Relaxed structures from a DFT study of interstitial C near the interface of nitrided SiO2 on the polar faces of 4H-SiC

They can include metastable forms and reference structures, such as a clean host or a free molecule. Learned potentials proposed many of the starting structures, and made any amorphous part.

A periodic cell (C84H3N13O62Si122, charge -1, net moment 1 μB), relaxed in r2SCAN:
284
Lattice="11.0972 0 0 -0.4268 11.089 0 -0.4669 -0.38 26.8402" pbc="T T T"
C 7.986 0.698 0.536
C 2.022 2.054 0.716
C 3.294 7.282 0.701
C 0.218 7.942 0.683
C 10.129 2.937 0.789
C 6.344 6.515 0.764
N 4.99 1.366 0.894
N 7.09 3.609 0.94
C 1.217 5.051 0.866
N 8.379 8.787 0.888
N 5.41 9.559 0.866
N 2.452 10.239 0.928
N 10.556 10.956 0.872
N 4.194 4.278 0.975
N 9.26 5.836 0.979
Si 9.742 1.121 1.299
Si 6.668 1.904 1.338
Si 5.034 7.85 1.294
Si 1.998 8.545 1.332
Si 10.055 9.283 1.295
Si 7.108 10.007 1.265
Si 1.58 0.312 1.361
Si 3.756 2.578 1.365
Si 0.757 3.327 1.437
Si 8.77 4.144 1.419
Si 5.846 4.769 1.44
Si 2.946 5.506 1.433
Si 8.058 7.077 1.408
Si 4.138 10.752 1.36
Si -0.155 6.248 1.468
C 1.587 0.368 3.246
C 9.719 1.097 3.175
C 6.698 1.862 3.2
C 5 7.767 3.207
C 2 8.489 3.225
C 10.136 9.228 3.205
C 7.132 10.03 3.194
C 4.146 10.724 3.242
C 3.711 2.582 3.26
C 0.74 3.328 3.303
C 8.816 4.097 3.263
C 5.858 4.823 3.308
C 2.886 5.557 3.299
C -0.113 6.28 3.313
C 7.987 7.057 3.281
Si 8.845 10.481 3.85
Si 6.281 0.15 3.89
Si 3.293 0.855 3.889
Si 0.301 1.596 3.891
Si 8.464 2.295 3.879
Si 5.437 3.073 3.889
Si 2.452 3.819 3.915
Si 10.531 4.55 3.941
Si 7.569 5.319 3.914
Si 4.59 6.053 3.908
Si 1.595 6.782 3.907
Si 9.704 7.531 3.903
Si 6.708 8.297 3.863
Si 3.713 9.001 3.863
Si 0.729 9.731 3.871
C 8.064 1.717 5.617
C 9.055 2.74 5.623
C 6.168 0.021 5.791
C 3.304 0.852 5.79
C 0.37 1.568 5.779
C 5.415 3.078 5.789
C 2.454 3.828 5.799
C 10.668 4.688 5.817
C 7.573 5.347 5.806
C 4.6 6.045 5.797
C 1.632 6.808 5.799
C 9.711 7.525 5.796
C 6.702 8.278 5.772
C 3.699 8.963 5.774
C 0.746 9.719 5.776
C 8.877 10.41 5.753
Si 1.611 0.349 6.399
Si 9.729 1.07 6.355
Si 3.715 2.591 6.406
Si 0.738 3.335 6.397
Si 5.876 4.802 6.416
Si 2.891 5.555 6.41
Si -0.061 6.357 6.418
Si 7.988 7.066 6.413
Si 5.004 7.77 6.411
Si 2.022 8.503 6.42
Si 10.141 9.231 6.41
Si 7.13 9.998 6.393
Si 4.096 10.665 6.417
Si 6.522 1.72 6.461
Si 8.973 4.284 6.457
C 1.588 0.359 8.289
C 9.678 1.117 8.251
C 6.675 1.855 8.335
C 3.726 2.598 8.295
C 0.737 3.339 8.29
C 8.837 4.126 8.312
C 5.851 4.821 8.31
C 2.883 5.56 8.297
C -0.118 6.328 8.305
C 7.988 7.055 8.317
C 4.997 7.775 8.312
C 2.011 8.51 8.33
C 10.127 9.26 8.314
C 7.127 9.996 8.299
C 4.126 10.715 8.326
Si 10.092 2.845 8.848
Si -0.123 -0.097 8.921
Si 7.982 0.632 8.916
Si 2.028 2.078 8.886
Si 7.131 3.596 8.922
Si 4.146 4.323 8.943
Si 1.167 5.098 8.89
Si 6.279 6.548 8.94
Si 8.415 8.782 8.937
Si 5.42 9.495 8.944
Si 4.976 1.358 8.96
Si 9.278 5.832 8.955
Si 3.292 7.278 8.956
Si 0.3 8.031 8.965
Si 2.425 10.23 8.967
C 10.085 2.84 10.712
C -0.113 -0.09 10.839
C 7.986 0.637 10.829
C 2.041 2.071 10.755
C 7.139 3.599 10.829
C 1.167 5.109 10.759
C 6.278 6.547 10.844
C 8.415 8.785 10.84
C 4.982 1.364 10.854
C 4.148 4.328 10.861
C 9.277 5.815 10.855
C 3.282 7.272 10.871
C 0.283 8.025 10.878
C 5.414 9.486 10.854
C 2.42 10.229 10.883
Si 0.729 3.337 11.154
Si 9.705 1.15 11.433
Si 6.698 1.875 11.44
Si 8.866 4.069 11.434
Si 7.991 7.056 11.445
Si 1.585 0.398 11.503
Si 3.699 2.602 11.469
Si 5.867 4.823 11.477
Si 2.847 5.542 11.492
Si -0.116 6.283 11.498
Si 4.989 7.754 11.496
Si 1.987 8.497 11.5
Si 10.118 9.288 11.479
Si 7.12 10.006 11.455
Si 4.137 10.725 11.473
C 0.733 3.332 12.883
C 9.724 1.176 13.339
C 6.683 1.887 13.316
C 7.998 7.065 13.314
C 7.111 10.014 13.349
C 3.686 2.615 13.384
C 8.901 4.055 13.363
C 5.905 4.835 13.4
C 2.826 5.506 13.438
C 4.97 7.726 13.425
C 1.97 8.488 13.39
C 10.114 9.318 13.396
C 4.136 10.713 13.368
C 1.59 0.421 13.505
C -0.126 6.257 13.458
Si 0.356 1.843 13.906
Si 8.406 2.364 13.929
Si 2.211 3.739 13.899
Si -0.376 4.386 13.907
Si 7.663 5.335 13.931
Si 3.687 8.985 13.943
Si 6.256 0.164 13.952
Si 3.333 0.891 14.017
Si 5.423 3.131 13.993
Si 9.678 7.589 13.965
Si 6.699 8.27 13.981
Si 8.805 10.56 13.95
Si 4.554 5.967 14.06
Si 1.569 6.735 14.094
Si 0.719 9.749 14.08
C 0.731 3.305 15.205
H 6.711 8.267 15.463
O 3.638 0.973 15.647
O 8.389 2.198 15.573
O 7.953 5.457 15.55
O 3.494 8.944 15.571
O 8.557 10.745 15.591
N 6.303 0.413 15.701
O 4.556 5.687 15.707
N 9.509 7.782 15.681
N 5.378 3.107 15.76
N 0.741 9.435 15.835
N 1.635 6.8 15.878
Si 7.925 0.76 16.199
Si 5.06 1.469 16.301
H 0.715 3.28 16.295
Si 2.137 8.442 16.305
Si 8.987 6.327 16.44
Si 5.014 4.499 16.736
O 10.357 5.451 16.721
Si -0.619 8.782 16.709
Si 0.612 6.263 17.19
O 6.126 5.171 17.723
O 0.031 7.692 17.74
O 7.921 0.872 17.78
O 3.916 3.937 17.838
O 8.223 6.781 17.762
O 2.595 8.424 17.835
O 9.759 9.697 17.837
O 4.911 1.523 17.921
Si 6.875 6.351 18.53
O 1.163 5.661 18.617
O 5.951 7.675 18.695
O 0.283 0.658 18.831
Si 3.999 2.596 18.759
O 2.517 1.994 18.973
Si 10.011 10.477 19.224
Si 7.622 0.389 19.282
O 6.031 10.341 19.328
Si 2.469 8.858 19.37
O 2.076 10.426 19.379
Si 1.723 0.745 19.576
Si 5.537 8.838 19.747
O 9.005 -0.234 19.799
O 7.436 5.812 19.94
Si 0.684 6.378 20.035
O 3.948 8.782 20.007
O 7.407 1.74 20.138
O 10.141 6.218 20.12
O 1.433 7.84 20.105
O 4.626 2.817 20.223
O -0.375 9.812 20.56
Si 8.805 5.522 20.758
O 8.926 3.893 20.866
O 6.234 8.442 21.143
O 1.414 0.869 21.175
Si 7.917 2.709 21.345
O 1.193 5.649 21.393
Si 5.127 2.617 21.745
Si 0.209 10.674 21.833
O 6.547 3.387 21.907
O 5.441 1.072 22.143
O 8.571 6.14 22.221
O 7.596 10.419 22.154
O 8.651 1.829 22.492
Si 6.606 9.201 22.506
O 10.521 0.04 22.772
O 3.982 3.115 22.753
O 1.265 9.903 22.791
Si 8.965 0.322 23.004
Si 1.29 5.779 23.001
O 5.306 9.808 23.239
O 2.338 6.924 23.442
Si 5.281 0.239 23.527
O 1.835 4.371 23.545
Si 7.731 6.605 23.502
O 7.334 8.158 23.455
O 6.404 5.694 23.669
O -0.106 6.119 23.725
O 3.717 0.229 23.847
Si 3.185 3.657 24.044
Si 2.04 10.358 24.153
O 8.613 -0.004 24.564
O 4.593 7.312 24.655
O 6.143 0.868 24.762
O 4.205 4.674 24.776
Si 5.299 5.859 24.83
O 8.642 6.536 24.811
Si 2.998 7.522 24.785
O 2.588 9.061 24.916
O 1.508 0.13 25.113
O 2.647 2.526 25.064
Si 10.13 6.043 25.1
O -0.051 2.152 25.196
O 8.278 2.353 25.331
O 9.982 4.457 25.44
Si 7.601 0.856 25.518
Si 1.421 1.648 25.687
Si 9.737 2.902 25.82
O 2.55 6.7 26.115
O -0.27 7.14 26.107
O 6.125 5.88 26.206
H 0.797 4.671 26.616

A periodic cell (C84H3N13O62Si122, charge -1, net moment 1 μB), relaxed in r2SCAN:
284
Lattice="11.0972 0 0 -0.4268 11.089 0 -0.4669 -0.38 26.8402" pbc="T T T"
C 7.992 0.688 0.532
C 2.016 2.047 0.694
C 6.344 6.515 0.745
C 3.292 7.283 0.705
C 0.213 7.938 0.693
C 10.126 2.931 0.798
N 5.004 1.372 0.91
N 4.189 4.283 0.947
C 1.216 5.049 0.87
N 8.38 8.777 0.879
N 5.408 9.561 0.87
N 2.453 10.242 0.94
N 10.545 10.958 0.885
N 7.094 3.603 0.959
N 9.254 5.815 1.007
Si 9.732 1.122 1.311
Si 6.687 1.891 1.341
Si 3.747 2.586 1.35
Si 5.034 7.849 1.296
Si 2 8.545 1.34
Si 10.048 9.28 1.295
Si 7.109 9.997 1.26
Si 1.576 0.315 1.361
Si 0.762 3.32 1.43
Si 8.769 4.127 1.442
Si 5.837 4.779 1.425
Si 2.949 5.504 1.434
Si 8.051 7.069 1.409
Si 4.143 10.759 1.371
Si -0.157 6.24 1.475
C 1.581 0.366 3.244
C 9.694 1.121 3.21
C 6.749 1.817 3.204
C 3.692 2.594 3.212
C 4.999 7.773 3.208
C 1.999 8.49 3.236
C 10.131 9.229 3.206
C 7.137 10.015 3.185
C 0.741 3.324 3.295
C 8.826 4.082 3.309
C 5.844 4.835 3.27
C 2.885 5.558 3.303
C -0.115 6.279 3.324
C 7.987 7.048 3.277
C 4.145 10.735 3.259
Si 8.844 10.478 3.844
Si 6.285 0.136 3.883
Si 3.29 0.879 3.902
Si 0.306 1.588 3.883
Si 8.412 2.343 3.896
Si 5.481 3.025 3.89
Si 2.461 3.811 3.903
Si 10.544 4.551 3.926
Si 7.542 5.318 3.94
Si 4.596 6.05 3.902
Si 1.599 6.776 3.912
Si 9.694 7.532 3.906
Si 6.712 8.289 3.862
Si 3.718 9.007 3.869
Si 0.724 9.73 3.872
C 5.062 2.46 5.605
C 6.077 3.459 5.648
C 6.315 0.084 5.782
C 3.181 0.754 5.797
C 0.318 1.584 5.782
C 8.496 2.311 5.785
C 2.423 3.82 5.798
C 10.554 4.564 5.806
C 7.672 5.438 5.817
C 4.598 6.077 5.8
C 1.608 6.772 5.803
C 9.73 7.552 5.795
C 6.716 8.274 5.777
C 3.719 8.999 5.777
C 0.713 9.693 5.774
C 8.855 10.462 5.759
Si 1.536 0.303 6.405
Si 9.726 1.086 6.396
Si 6.763 1.836 6.382
Si 0.721 3.325 6.405
Si 8.836 4.083 6.396
Si 2.9 5.54 6.412
Si -0.112 6.296 6.406
Si 8.043 7.102 6.426
Si 5.005 7.795 6.415
Si 2.018 8.499 6.417
Si 10.13 9.246 6.411
Si 7.151 9.977 6.407
Si 4.144 10.73 6.4
Si 3.532 2.459 6.454
Si 5.991 5.009 6.477
C 1.571 0.353 8.297
C 9.694 1.098 8.285
C 6.697 1.875 8.287
C 3.703 2.598 8.317
C 0.729 3.331 8.297
C 8.828 4.09 8.28
C 5.859 4.86 8.347
C 2.881 5.561 8.296
C -0.127 6.306 8.291
C 7.995 7.063 8.33
C 4.999 7.787 8.318
C 2.011 8.508 8.324
C 10.124 9.258 8.316
C 7.135 9.995 8.311
C 4.14 10.729 8.309
Si -0.121 -0.111 8.95
Si 7.981 0.637 8.924
Si 4.994 1.37 8.921
Si 2.014 2.07 8.91
Si 10.088 2.837 8.867
Si 7.131 3.601 8.921
Si 4.146 4.33 8.935
Si 1.166 5.091 8.889
Si 9.271 5.808 8.931
Si 5.423 9.505 8.944
Si 6.283 6.574 8.969
Si 3.295 7.28 8.954
Si 0.297 8.02 8.952
Si 8.42 8.781 8.955
Si 2.431 10.234 8.953
C 10.084 2.839 10.724
C 7.985 0.641 10.832
C 4.992 1.371 10.832
C 2.035 2.066 10.771
C 7.138 3.602 10.831
C 1.167 5.107 10.757
C 9.273 5.805 10.843
C -0.112 -0.097 10.858
C 4.149 4.33 10.857
C 6.281 6.561 10.863
C 3.284 7.273 10.87
C 0.282 8.02 10.87
C 8.419 8.787 10.852
C 5.415 9.492 10.854
C 2.424 10.231 10.874
Si 0.728 3.337 11.162
Si 9.706 1.148 11.441
Si 6.697 1.88 11.44
Si 8.863 4.068 11.44
Si 1.587 0.393 11.513
Si 3.704 2.602 11.461
Si 5.867 4.828 11.478
Si 2.848 5.542 11.49
Si -0.118 6.278 11.492
Si 7.995 7.055 11.45
Si 4.988 7.761 11.502
Si 1.988 8.498 11.493
Si 10.121 9.283 11.489
Si 7.12 10.008 11.459
Si 4.141 10.734 11.464
C 0.732 3.334 12.889
C 9.724 1.176 13.346
C 6.683 1.889 13.316
C 8.002 7.063 13.319
C 3.689 2.615 13.379
C 8.9 4.056 13.367
C 5.905 4.837 13.402
C 2.827 5.507 13.437
C 4.969 7.731 13.429
C 1.97 8.49 13.385
C 10.115 9.316 13.403
C 7.111 10.016 13.352
C 4.137 10.719 13.362
C 1.592 0.42 13.511
C -0.126 6.257 13.455
Si 0.357 1.843 13.911
Si 8.405 2.364 13.933
Si 2.214 3.74 13.899
Si -0.375 4.388 13.912
Si 7.662 5.335 13.934
Si 3.686 8.991 13.94
Si 6.255 0.166 13.952
Si 3.334 0.893 14.016
Si 5.422 3.133 13.993
Si 9.68 7.586 13.969
Si 6.701 8.271 13.982
Si 8.806 10.559 13.955
Si 4.553 5.969 14.061
Si 1.57 6.736 14.09
Si 0.72 9.749 14.084
C 0.735 3.305 15.21
H 6.714 8.266 15.464
O 3.639 0.975 15.646
O 8.387 2.198 15.576
O 7.952 5.455 15.554
O 3.491 8.952 15.568
O 8.556 10.743 15.594
N 6.302 0.414 15.701
O 4.554 5.689 15.708
N 9.511 7.778 15.684
N 5.377 3.109 15.76
N 0.741 9.434 15.837
N 1.635 6.8 15.875
Si 7.924 0.759 16.2
Si 5.06 1.47 16.301
H 0.721 3.279 16.299
Si 2.138 8.442 16.305
Si 8.988 6.324 16.443
Si 5.013 4.5 16.737
O 10.359 5.449 16.721
Si -0.618 8.779 16.711
Si 0.615 6.262 17.189
O 6.126 5.172 17.723
O 0.035 7.691 17.741
O 7.919 0.873 17.781
O 3.917 3.938 17.839
O 8.226 6.778 17.766
O 2.6 8.421 17.834
O 9.755 9.691 17.836
O 4.912 1.523 17.92
Si 6.875 6.351 18.531
O 1.165 5.66 18.616
O 5.953 7.676 18.692
O 0.286 0.652 18.823
Si 4 2.595 18.759
O 2.518 1.993 18.969
Si 10.012 10.475 19.221
Si 7.623 0.39 19.284
O 6.033 10.341 19.33
Si 2.473 8.855 19.369
O 2.08 10.424 19.377
Si 1.725 0.742 19.57
Si 5.54 8.837 19.747
O 9.008 -0.232 19.798
O 7.433 5.812 19.942
Si 0.683 6.378 20.032
O 3.951 8.78 20.007
O 7.409 1.741 20.14
O 10.14 6.22 20.114
O 1.436 7.838 20.103
O 4.628 2.813 20.223
O -0.373 9.808 20.554
Si 8.805 5.525 20.756
O 8.926 3.896 20.867
O 6.239 8.44 21.141
O 1.413 0.867 21.169
Si 7.919 2.711 21.347
O 1.184 5.65 21.393
Si 5.128 2.615 21.746
Si 0.211 10.67 21.826
O 6.548 3.385 21.909
O 5.441 1.071 22.146
O 8.576 6.147 22.219
O 7.59 10.427 22.151
O 8.656 1.833 22.493
Si 6.607 9.203 22.503
O 10.522 0.036 22.764
O 3.981 3.114 22.751
O 1.269 9.899 22.78
Si 8.968 0.323 23.001
Si 1.283 5.779 23.001
O 5.303 9.803 23.234
O 2.321 6.931 23.443
Si 5.281 0.234 23.527
O 1.837 4.373 23.542
Si 7.732 6.611 23.497
O 7.343 8.166 23.453
O 6.399 5.706 23.65
O -0.113 6.109 23.73
O 3.717 0.226 23.85
Si 3.184 3.657 24.041
Si 2.036 10.357 24.146
O 8.62 -0.004 24.56
O 4.58 7.315 24.638
O 6.145 0.855 24.764
O 4.207 4.675 24.77
Si 5.296 5.868 24.815
O 8.636 6.532 24.811
Si 2.988 7.524 24.785
O 2.575 9.062 24.919
O 1.493 0.13 25.094
O 2.638 2.524 25.054
Si 10.123 6.039 25.105
O -0.066 2.154 25.189
O 8.269 2.35 25.336
Si 7.604 0.848 25.517
O 9.97 4.457 25.456
Si 1.409 1.645 25.673
Si 9.727 2.899 25.825
O 2.548 6.702 26.118
O -0.279 7.132 26.117
O 6.133 5.91 26.184
H 0.795 4.676 26.62

A periodic cell (C84H3N13O62Si122, charge -2), relaxed in r2SCAN:
284
Lattice="11.0972 0 0 -0.4268 11.089 0 -0.4669 -0.38 26.8402" pbc="T T T"
C 7.98 0.721 0.54
C 2.028 2.08 0.713
C 3.296 7.307 0.706
C 0.232 7.986 0.678
C 10.12 2.951 0.789
C 6.349 6.544 0.76
N 5 1.392 0.918
N 7.085 3.615 0.936
C 1.212 5.084 0.861
N 9.284 5.963 0.855
N 8.384 8.855 0.863
N 5.406 9.585 0.87
N 2.454 10.274 0.934
N 10.56 10.995 0.877
N 4.193 4.304 0.967
Si 9.722 1.139 1.317
Si 8.78 4.257 1.334
Si 5.033 7.872 1.302
Si 2.003 8.577 1.337
Si 10.063 9.318 1.289
Si 7.104 10.041 1.269
Si 1.577 0.347 1.373
Si 6.685 1.92 1.357
Si 3.762 2.607 1.373
Si 0.75 3.359 1.433
Si 5.853 4.789 1.442
Si 2.942 5.528 1.436
Si 8.067 7.145 1.38
Si 4.136 10.778 1.371
Si -0.149 6.296 1.478
C 8.9 4.602 3.058
C 9.687 1.008 3.195
C 6.674 1.808 3.237
C 7.966 7.198 3.25
C 4.99 7.786 3.209
C 2.015 8.525 3.231
C 10.154 9.22 3.199
C 7.109 10.057 3.195
C 1.57 0.399 3.259
C 3.728 2.605 3.266
C 0.743 3.338 3.279
C 5.866 4.84 3.297
C 2.889 5.575 3.299
C -0.054 6.34 3.318
C 4.12 10.732 3.254
Si 8.856 10.416 3.842
Si 6.235 0.128 3.884
Si 3.279 0.883 3.894
Si 0.252 1.623 3.892
Si 5.465 3.096 3.912
Si 2.449 3.833 3.908
Si 10.546 4.577 3.928
Si 7.55 5.48 3.863
Si 4.589 6.063 3.907
Si 1.611 6.819 3.909
Si 9.715 7.534 3.895
Si 6.688 8.35 3.86
Si 3.707 9.015 3.869
Si 0.73 9.751 3.871
Si 8.354 2.005 4.038
C 8.914 3.604 4.133
C 6.239 0.104 5.793
C 3.288 0.872 5.794
C 0.28 1.603 5.792
C 5.455 3.081 5.804
C 2.461 3.827 5.797
C 10.64 4.625 5.828
C 7.539 5.381 5.756
C 4.581 6.059 5.795
C 1.608 6.807 5.804
C 9.703 7.522 5.795
C 6.691 8.289 5.773
C 3.708 8.998 5.782
C 0.732 9.735 5.777
C 8.851 10.418 5.761
C 8.358 2.102 5.936
Si 8.839 3.989 6.012
Si 1.574 0.375 6.395
Si 3.74 2.602 6.406
Si 0.733 3.35 6.402
Si 5.883 4.83 6.4
Si 2.879 5.561 6.406
Si -0.104 6.306 6.425
Si 7.984 7.046 6.409
Si 4.999 7.778 6.41
Si 2.013 8.512 6.421
Si 10.127 9.225 6.41
Si 7.126 9.99 6.404
Si 4.125 10.714 6.417
Si 9.697 1.026 6.454
Si 6.675 1.797 6.479
C 8.824 4.066 8.212
C 1.589 0.356 8.289
C 9.712 1.069 8.326
C 3.734 2.595 8.298
C 0.74 3.326 8.297
C 5.857 4.815 8.303
C 2.881 5.554 8.297
C -0.125 6.311 8.308
C 7.988 7.04 8.313
C 4.995 7.77 8.314
C 2.008 8.505 8.332
C 10.13 9.247 8.319
C 7.13 9.986 8.311
C 4.135 10.717 8.325
C 6.682 1.84 8.359
Si 10.073 2.845 8.835
Si 7.99 0.619 8.943
Si 2.031 2.075 8.885
Si 7.162 3.589 8.9
Si 4.155 4.32 8.935
Si 1.162 5.085 8.883
Si 9.262 5.757 8.884
Si 6.282 6.536 8.93
Si 8.42 8.759 8.937
Si 5.423 9.487 8.944
Si -0.104 -0.123 8.954
Si 4.987 1.357 8.959
Si 3.291 7.27 8.95
Si 0.293 8.009 8.959
Si 2.43 10.226 8.957
C 10.087 2.827 10.713
C 7.99 0.622 10.849
C 2.046 2.058 10.758
C 7.139 3.588 10.829
C 1.169 5.095 10.757
C 9.273 5.79 10.826
C 6.279 6.537 10.841
C 8.42 8.771 10.844
C -0.099 -0.112 10.865
C 4.985 1.354 10.859
C 4.15 4.319 10.86
C 3.283 7.262 10.87
C 0.284 8.01 10.878
C 5.417 9.476 10.857
C 2.426 10.218 10.881
Si 0.728 3.323 11.148
Si 9.714 1.138 11.433
Si 6.701 1.868 11.439
Si 8.866 4.055 11.421
Si 7.998 7.034 11.428
Si 1.595 0.386 11.508
Si 3.703 2.592 11.466
Si 5.872 4.81 11.468
Si 2.847 5.53 11.485
Si -0.124 6.264 11.477
Si 4.991 7.741 11.489
Si 1.987 8.485 11.494
Si 10.123 9.27 11.485
Si 7.124 9.99 11.459
Si 4.141 10.715 11.471
C 0.736 3.318 12.88
C 9.728 1.163 13.346
C 6.686 1.875 13.32
C 8.002 7.048 13.307
C 3.689 2.604 13.386
C 8.903 4.042 13.361
C 5.907 4.824 13.399
C 2.828 5.495 13.437
C 4.972 7.714 13.424
C 1.972 8.476 13.39
C 10.115 9.303 13.404
C 7.114 9.999 13.356
C 4.139 10.702 13.371
C 1.596 0.409 13.513
C -0.127 6.243 13.452
Si 0.359 1.832 13.906
Si 8.41 2.353 13.927
Si 2.213 3.729 13.895
Si -0.375 4.374 13.899
Si 7.666 5.321 13.925
Si 3.689 8.972 13.941
Si 6.259 0.151 13.951
Si 3.336 0.881 14.018
Si 5.426 3.121 13.99
Si 9.679 7.571 13.96
Si 6.703 8.252 13.975
Si 8.808 10.547 13.952
Si 4.555 5.955 14.054
Si 1.567 6.721 14.086
Si 0.721 9.737 14.079
C 0.734 3.297 15.204
O 7.951 5.444 15.55
H 6.716 8.24 15.459
O 8.392 2.189 15.575
O 3.495 8.928 15.571
O 8.559 10.733 15.596
N 6.305 0.402 15.704
O 3.642 0.963 15.651
O 4.555 5.679 15.705
N 9.512 7.765 15.681
N 5.381 3.099 15.762
N 0.741 9.423 15.838
N 1.63 6.786 15.878
Si 7.928 0.751 16.195
Si 5.064 1.461 16.299
H 0.718 3.274 16.293
Si 2.136 8.427 16.3
Si 8.985 6.314 16.437
Si 5.012 4.491 16.731
O 10.352 5.438 16.734
Si -0.618 8.767 16.707
Si 0.609 6.252 17.191
O 6.117 5.165 17.727
O 0.03 7.681 17.744
O 7.924 0.869 17.778
O 3.912 3.929 17.833
O 8.218 6.771 17.759
O 2.593 8.415 17.833
O 9.758 9.681 17.839
O 4.912 1.515 17.921
Si 6.87 6.347 18.526
O 1.16 5.655 18.624
O 5.949 7.674 18.692
O 0.279 0.649 18.826
Si 3.997 2.588 18.753
O 2.514 1.986 18.968
Si 10.008 10.468 19.222
Si 7.621 0.386 19.278
O 6.027 10.34 19.324
Si 2.466 8.852 19.366
O 2.072 10.421 19.378
Si 1.718 0.739 19.571
Si 5.534 8.837 19.745
O 9.002 -0.242 19.795
O 7.427 5.813 19.94
Si 0.674 6.377 20.037
O 3.945 8.78 20.003
O 7.407 1.738 20.134
O 10.131 6.221 20.111
O 1.43 7.837 20.104
O 4.623 2.812 20.217
O -0.379 9.81 20.562
Si 8.798 5.524 20.756
O 8.92 3.894 20.859
O 6.23 8.446 21.141
O 1.406 0.868 21.169
Si 7.913 2.71 21.341
O 1.168 5.657 21.403
Si 5.122 2.619 21.741
Si 0.203 10.675 21.835
O 6.542 3.39 21.897
O 5.442 1.076 22.141
O 8.57 6.142 22.218
O 7.593 10.424 22.15
O 8.647 1.832 22.487
Si 6.604 9.205 22.505
O 3.973 3.12 22.74
O 10.513 0.043 22.77
O 1.26 9.909 22.791
Si 8.957 0.326 23.01
Si 1.269 5.786 23.015
O 5.305 9.815 23.236
O 2.318 6.935 23.443
O 7.335 8.161 23.446
Si 5.281 0.245 23.528
O 1.83 4.376 23.539
Si 7.734 6.608 23.504
O 6.406 5.697 23.662
O -0.12 6.119 23.746
O 3.715 0.235 23.834
Si 3.179 3.663 24.037
Si 2.038 10.367 24.154
O 8.599 -0.001 24.564
O 4.586 7.318 24.615
O 6.139 0.877 24.76
O 4.203 4.682 24.755
Si 5.293 5.87 24.819
O 8.639 6.548 24.811
Si 2.995 7.53 24.781
O 2.592 9.071 24.91
O 1.508 0.139 25.11
O 2.649 2.528 25.05
Si 10.12 6.051 25.137
O -0.047 2.153 25.187
O 8.28 2.359 25.315
O 9.978 4.452 25.429
Si 7.595 0.87 25.527
Si 1.425 1.656 25.694
Si 9.742 2.896 25.82
O 2.567 6.713 26.116
O -0.254 7.175 26.099
O 6.107 5.901 26.197
H 0.797 4.703 26.611
